Computed values

* TiCu2 [Cmcm, orthorhombic], (100)-oriented surface, thickness t = 7.9 Å: HSE (remark: doubtful: it includes the strain energy of another functional's geometry) surface energy 2.18 J/m²
* ilmenite nickel titanate, Pb atom occupying a Ti lattice site, 1 in every 8 substituted: HSE (remark: not the ground state) lattice constant a 5.072 Å, lattice constant c 13.84 Å, mean distance from the doped site to its 6 nearest neighbours 2.153 Å, change in volume per atom 2.374 %
* Y4GaTeSe2 [P2/m, monoclinic], neutral vacant Y site (next to 1 Ga, 3 Se and 2 Te), 32-atom supercell: GGA-PBEsol density of states within about 0.4 eV of the Fermi level 0.395 states/eV per atom
* NiSnBi, (11-20) film, about 8 Å thick (on the ordered crystal's own axes), with In for the outermost Sn: r²SCAN theoretical band gap 0.00 eV